Li4IrO4 in I4/m, tetragonal
functional: BEEF-vdW
remark: not the ground state; doubtful
me*: 4.64 mₑ

RbNaIrF6 in P312, trigonal
functional: r2SCAN
remark: doubtful
me*: 9.16 mₑ

C32H30O8S2 in P-1, at 1.5 GPa
functional: PBEsol+D3(BJ)
remark: doubtful
me*: 3.69 mₑ

1T-Lu2CCl2
functional: rev-vdW-DF2
me*: 0.40 mₑ

Te2SeSO8 in Cm
functional: PBEsol
me*: 0.51 mₑ

LiGaSnSe4 in Aem2, orthorhombic
functional: AK13
me*: 0.54 mₑ

chalcopyrite copper aluminum diselenide, ε_[001] = -0.5%, uniaxial
functional: r2SCAN
me*: 0.15 mₑ

MgPb3S4 in C2/m, +1% biaxial strain in the (001) plane
functional: PBEsol
me*: 0.24 mₑ

C8H4Cl2N2 in C2/c, monoclinic, 4 GPa
functional: rVV10
me*: 2.58 mₑ

SrZnF4 in Cmcm, orthorhombic
functional: SOGGA
me*: 0.51 mₑ

H6VO3F3 in R3m, rhombohedral, 1.5 GPa
functional: v2-sregTM
remark: doubtful
me*: 8.31 mₑ

C8H7BrO2 in P-1, -1% biaxial strain in the (001) plane
functional: HSE06+D3(BJ)
me*: 6.23 mₑ

ThZrTiO6 in Cm, monoclinic
functional: PBEsol
remark: doubtful: two programs disagree under PBEsol
me*: 2.72 mₑ

Cd5Pb2S6Se in R3m, rhombohedral
functional: r2SCAN
me*: 0.98 mₑ

chalcopyrite silver aluminum sulfide, +4.5% shear deformation between [110] and [001]
functional: vdW-DF2
me*: 0.21 mₑ

CsK2MnO4 in I-42m, tetragonal
functional: PBEsol
remark: doubtful
me*: 2.32 mₑ

AcCd2BiO6 in R3, rhombohedral, (0001) in-plane biaxial strain of -2.4%
functional: MGGAC
me*: 0.31 mₑ

C18H10Cl2Sb2 in P2_1/c, monoclinic
functional: r2SCAN+D3(BJ)
me*: 1.79 mₑ

Hg3Zn2Te5 in Cm, monoclinic
functional: r2SCAN
remark: doubtful: the gap is so narrow that the bands may be inverted
me*: 0.03 mₑ

COS in R3m, +1% biaxial strain in the (10-10) plane
functional: rev-vdW-DF2
remark: doubtful
me*: 1.94 mₑ

alpha-tungsten trioxide in P4/ncc, tetragonal, ε_[001] = -1.5%, uniaxial
functional: r2SCAN
remark: doubtful: the cell's symmetry or starting geometry may have kept it from a lower structure
me*: 0.27 mₑ
expt.: unstrained WO3 (P21/c): electron mass = 0.9 m_e (298 K, approximate value)

YSb2O4Cl in P4/mmm, tetragonal
functional: r2SCAN
me*: 0.28 mₑ

BSiSbN4 in R3, rhombohedral
functional: r2SCAN
me*: 0.64 mₑ

In2WO6 in C2/m, monoclinic, in the unit cell of Bi2WO6
functional: PBEsol
me*: 0.23 mₑ

carbon disulfide (CS2) in Cmce, orthorhombic, 2 GPa
functional: r2SCAN+D3(BJ)
remark: doubtful
me*: 1.08 mₑ

Cd2CoC10N4O8H14Cl4 in P-1, triclinic
functional: r2SCAN
remark: doubtful
me*: 5.27 mₑ

Ga2ScB3N6 in P-62m
functional: HSE06+D3
me*: 0.43 mₑ

C2H8N2 in P21/c, at 2 GPa
functional: r2SCAN
me*: 0.58 mₑ

MgCd4Zn3Te8 in P3m1, trigonal
functional: MS-B86bl
me*: 0.09 mₑ

MgZn3S3Te in P3m1, trigonal
functional: r2SCAN
me*: 0.21 mₑ

Hf2SnS2Se4 in P3m1, trigonal, 1 GPa
functional: HSE06+D3
me*: 0.43 mₑ

MgHg2Zn2Te5 in C222, orthorhombic
functional: PBEsol
remark: doubtful: it relaxed to a cell whose proportions differ from the given one's by over 8%
me*: 0.04 mₑ